DFT results

With PBEsol, we obtain for tetragonal calcium disulfide (CaS2) in I4/mcm, #140 a heat of formation of -1.44 eV atom⁻¹. With HSE06, we obtain for tetragonal TiAg2 in I4/mmm, #139 (remark: doubtful: it includes the strain energy of another functional's geometry) a heat of formation of 0.07 eV atom⁻¹. Calculations on Pb2SnSSe2 in P-3m1 with vdW-DF2 yield a heat of formation of -0.74 eV atom⁻¹. Calculations on monoclinic Cs2Na3H5 in C2/m, #12 with optB88-vdW (remark: doubtful: it includes the strain energy of another functional's geometry) yield a heat of formation of -0.28 eV atom⁻¹.